Simulation summary

Q: What does r²SCAN+rVV10 give for H_i in GaSb (remark: sensitive to the k-mesh, may include the filling of a band)?
A: The binding energy (BE) of one additional H atom is -1.74 eV.